Relaxed structures from a DFT study of Y on Hf's site next to interstitial H in HfSiO4 (I41/amd)

They can include metastable forms and reference structures, such as a clean host or a free molecule. Learned potentials proposed many of the starting structures, and made any amorphous part.

A periodic cell (HHf29O120Si30Y, charge -2), relaxed in HSEsol:
181
Lattice="9.8199 3.2733 8.8908 3.2733 -9.8199 -8.8908 -3.2733 9.8199 -8.8908" pbc="T T T"
O -0.015 1.201 -15.894
Si 0.004 -0.001 -14.818
O 1.21 -3.27 -14.409
O 1.206 0.009 -13.742
Hf 3.271 0.061 -13.314
Si 0.005 3.269 -13.338
O 3.264 -2.047 -12.927
O 3.272 2.067 -12.86
O -0.018 2.059 -12.269
O 0.027 4.471 -12.258
Si 3.268 -3.255 -11.861
Hf 0 0.004 -11.851
Si 3.274 3.408 -11.818
O -2.073 6.541 -11.451
O 2.058 -0.011 -11.429
O 4.483 -0.008 -11.43
O 2.068 -3.258 -10.779
O 4.48 -3.272 -10.798
O 2.046 3.156 -10.751
O 4.502 3.156 -10.749
Si 3.267 -6.549 -10.374
Si 3.271 0 -10.366
Hf 0.022 3.271 -10.365
Hf 6.528 3.271 -10.37
O 6.547 -1.202 -9.967
O -0.012 1.201 -9.958
O 6.56 1.206 -9.97
O 0.002 5.336 -9.951
O 3.258 -7.757 -9.304
O 3.269 -5.34 -9.306
O 3.276 -1.217 -9.304
O 3.265 1.18 -9.268
O 3.273 5.327 -9.133
Hf 3.272 -3.275 -8.899
Si 6.55 0.005 -8.892
Hf 3.276 3.254 -8.871
Si -0.01 6.55 -8.887
O 1.201 -3.253 -8.476
O 5.335 -3.257 -8.528
O 1.213 3.268 -8.465
O 5.342 3.266 -8.46
O 7.757 3.267 -8.477
O 5.324 -6.587 -7.853
O 1.204 -0.01 -7.818
O 5.336 0.025 -7.831
O 7.764 0.025 -7.832
O -1.218 6.528 -7.811
O 1.186 6.562 -7.801
Si 6.548 -3.267 -7.452
Hf 3.274 -6.549 -7.41
Hf 3.275 -0.011 -7.411
Si 0.007 3.275 -7.399
Si 6.554 3.272 -7.4
Hf 3.272 6.542 -7.417
O 3.248 -4.482 -7.017
O 3.25 -2.072 -7.013
O 3.273 2.054 -6.985
O 9.832 2.065 -7
O 3.277 4.471 -6.944
O 6.546 -4.532 -6.488
O 6.548 -2.017 -6.448
O 0.02 2.061 -6.336
O 6.556 2.07 -6.327
O 0.022 4.483 -6.33
O 6.553 4.484 -6.334
O -0.014 8.608 -6.341
Hf 6.548 -6.558 -5.946
Si 3.214 -3.278 -5.935
Hf 6.547 -0.006 -5.926
Si 3.281 3.257 -5.907
Hf 0.002 6.558 -5.925
Hf 6.547 6.553 -5.931
O 4.458 -6.582 -5.549
O 2.059 -0.006 -5.519
O 4.469 0.006 -5.526
O 8.623 0.011 -5.527
O 2.061 6.553 -5.505
O 4.489 6.551 -5.506
O 8.606 6.563 -5.508
O 1.99 -3.274 -4.889
O 8.616 3.273 -4.856
O 2.061 9.82 -4.853
O 4.375 -3.274 -4.845
O 8.715 -3.27 -4.847
O 2.077 3.25 -4.833
O 4.489 3.258 -4.838
Y 6.546 -3.266 -4.452
Si 3.267 0 -4.448
Si 9.824 0.007 -4.447
Hf 0.014 3.278 -4.434
Hf 6.553 3.288 -4.442
Si 3.275 6.547 -4.447
O 6.552 -5.454 -4.237
O 6.544 -1.092 -4.092
O 0.009 1.207 -4.034
O 6.548 1.278 -4.003
O -0.002 5.349 -4.033
O 6.558 5.348 -4.038
O 6.544 7.759 -4.035
O 9.792 -5.35 -3.37
O 3.236 -1.195 -3.368
O 9.855 -1.191 -3.369
O 3.278 1.208 -3.378
O 9.813 1.216 -3.377
O 3.275 5.336 -3.377
O 3.276 7.753 -3.372
Hf 3.295 -3.263 -2.968
Hf 9.796 -3.262 -2.973
Si 6.545 0.039 -2.968
Hf 3.281 3.269 -2.957
Si 6.556 6.552 -2.965
Hf 3.267 9.824 -2.963
O 11.891 -3.28 -2.562
O 7.759 3.287 -2.551
O 5.246 -3.105 -2.456
O 7.846 -3.106 -2.457
O 1.213 3.274 -2.542
O 5.342 3.29 -2.543
O 5.332 9.822 -2.549
H 6.546 -4.868 -2.288
O 1.2 0.01 -1.887
O 5.336 0.003 -1.892
O 7.754 0 -1.895
O 5.344 6.542 -1.905
O 7.759 6.55 -1.889
Si 6.546 -3.45 -1.524
Hf 3.271 -0.009 -1.483
Hf 9.817 -0.008 -1.482
Si 6.553 3.256 -1.476
Hf 3.274 6.549 -1.492
Si 6.549 9.82 -1.484
O 9.821 -4.485 -1.061
O 3.274 2.062 -1.091
O 9.814 2.061 -1.071
O 3.272 4.479 -1.075
O 3.196 -2.049 -1.044
O 9.896 -2.05 -1.047
O 6.546 -2.146 -0.405
O 6.561 2.04 -0.418
O 6.553 4.469 -0.41
O 6.543 8.611 -0.414
O 6.552 11.028 -0.411
Hf 13.09 -6.547 -0.001
Si 9.83 -3.27 0.002
Hf 6.543 -0.088 -0.024
Si 3.272 3.264 -0.01
Si 9.817 3.267 0.001
Hf 6.552 6.539 -0.007
O 2.06 0.024 0.414
O 4.475 -0.012 0.406
O 8.607 -0.019 0.4
O 8.621 6.545 0.417
O 4.487 6.563 0.363
O 4.493 3.233 1.038
O 8.633 -3.261 1.087
O 11.035 -3.288 1.082
O 8.613 3.271 1.076
Si 3.271 -0.007 1.483
Si 9.806 0.002 1.479
Hf 6.544 3.251 1.471
Hf 6.547 9.814 1.481
O 6.537 -1.213 1.892
O 6.556 1.193 1.881
O 6.568 5.333 1.872
O 6.573 7.747 1.876
O 9.803 -1.205 2.549
O 9.784 1.212 2.548
O 3.279 1.193 2.563
Si 6.537 -0.002 2.959
Hf 9.816 3.275 2.964
Si 6.603 6.537 2.952
O 5.362 3.234 3.337
O 7.762 3.285 3.379
O 7.741 -0.01 4.036
O 7.826 6.538 4.003
Si 6.541 3.268 4.439
Hf 9.801 0.002 4.45
O 9.812 2.068 4.857
O 6.564 2.058 5.507
Si 9.815 3.275 5.929
O 8.608 3.272 6.999
